DFT results

[PET-OMat-S (machine-learned potential)] Cd₂MgSSe₂ in #71 (remark: without LO-TO splitting): highest Γ-point phonon frequency = 213 1/cm
[DFT-r2SCAN] Rh₈La₃Sr in #160: N(E) within ~0.4 eV of EF = 0.748 states/eV per atom
[vdW-DF2] KLi2F3 in I4/mmm, (100) surface, 5.6 Å film: ionization potential (IP) = 7.5 eV
[DFT-HSE06] Cd₂Cs₂SPo₂ in #12, point defect V_Cd×, 28-site supercell, all Δμ = 0 relative to the elemental phases (remark: doubtful: it includes the strain energy of another functional's geometry): formation energy E_f = 3.2 eV
[MACE-MPA-0 (machine-learned potential)] Zn₃BeTe₄ in #121, point defect Sb_Te, sublattice concentration 1/16: substitution energy = 1.3 eV
[WC] Zn₃Au₄Sc in #123, point defect Sc_Au×, 32-site supercell, all Δμ = 0 relative to the elemental phases (remark: doubtful: it includes the strain energy of another functional's geometry): formation energy E_f = 0.2 eV
[PET-OMat-S (machine-learned potential)] Sc₂Se in #194: E_form = -1.0 eV per atom
[HSE12s] RbHS(010) surface in #11, 10.1 Å thin film: ionization potential (IP) = 5.4 eV